Simulation summary

Compound & System & Method & Remark & Result \\
\hline
substitutional H on an O site in amorphous indium zinc oxide (In/Zn = 1/1) & n = 15 electron-trap sites, E$_{F}$ = E$_{CBM}$ & r2SCAN & a learned potential made the glass; not checked against measurements & share of sites whose stable charge is +1 100 % \\
hydrogen interstitial (H_i) in amorphous InGaZnO$_{4}$ & n = 64 electron-trap sites, E$_{F}$ = E$_{CBM}$ & HSE06 & a learned potential made the glass & share of sites whose stable charge is +1 100 % \\
V_O containing one H in amorphous In_1Ga_1Zn_2O_x & n = 24 electron-trap sites, E$_{F}$ = E$_{CBM}$ & DD-PBE0 & a learned potential made the glass; not checked against measurements & share of sites whose stable charge is +1 71 %; share of sites whose stable charge is -1 29 % \\
V_O containing one H in amorphous In_5Ga_1Zn_3O_x & n = 12 electron-trap sites, E$_{F}$ = E$_{CBM}$ & r2SCAN & a learned potential made the glass; not checked against measurements & share of sites whose stable charge is +1 100 % \\
substitutional H on an O site in amorphous indium zinc oxide (In/Zn = 1/5) & n = 17 electron-trap sites, E$_{F}$ = E$_{CBM}$ & r2SCAN & a learned potential made the glass; not checked against measurements & share of sites whose stable charge is +1 100 % \\
V_O containing one H in amorphous In_3Ga_1Zn_2O_x & n = 17 electron-trap sites, E$_{F}$ = E$_{CBM}$ & r2SCAN & a learned potential made the glass; not checked against measurements & share of sites whose stable charge is +1 100 % \\
H interstitial in amorphous In-Ga-O (In:Ga = 3:1) & n = 32 electron-trap sites, E$_{F}$ = E$_{CBM}$ & DD-PBE0 & a learned potential made the glass & share of sites whose stable charge is +1 100 % \\
H_i defect in amorphous In-Ga-Zn oxide, cation ratio In:Ga:Zn = 1:1:4 & n = 24 electron-trap sites, E$_{F}$ = E$_{CBM}$ & DD-PBE0 & a learned potential made the glass & share of sites whose stable charge is +1 88 %; share of sites whose stable charge is -1 12 % \\
hydrogen interstitial (H_i) in amorphous In$_{2}$O$_{3}$ & n = 28 electron-trap sites, E$_{F}$ = E$_{CBM}$ & r2SCAN & a learned potential made the glass & share of sites whose stable charge is +1 100 % \\
substitutional H on an O site in amorphous indium gallium oxide (In/Ga = 1/5) & n = 24 electron-trap sites, E$_{F}$ = E$_{CBM}$ & r2SCAN & a learned potential made the glass; not checked against measurements & share of sites whose stable charge is +1 96 %; share of sites whose stable charge is -1 4 % \\